Simulation summary

Compound; Symmetry; Functional; Result
Rb3Na2OsO6; C2/m, monoclinic; DFT (r2SCAN); "magnetisation 0.062 T; spin polarisation at Fermi level 100 %"
VW6Mo; P4/mmm; DFT (r2SCAN); "electrons per atom (filled shells, V 3d) 3.9; band centre from the Fermi level (filled shells, V 3d) -1.98 eV; electrons per atom (filled shells, W 5d) 4.9; band centre from the Fermi level (filled shells, W 5d) -2.97 eV; electrons per atom (filled shells, Mo 4d) 5.2; band centre from the Fermi level (filled shells, Mo 4d) -3.05 eV"
Y3Pd4As4; Immm, orthorhombic; DFT (r2SCAN); "permittivity at 633 nm (ε1) 9.3; permittivity at 633 nm (ε2) 13"
Sr2MgSe3; Pnma, orthorhombic; r2SCAN+SOC; "valence spin splitting 0.00 meV; valence spin splitting coefficient α 0.00 eV Å; conduction spin splitting 0.00 meV; conduction spin splitting coefficient α 0.00 eV Å"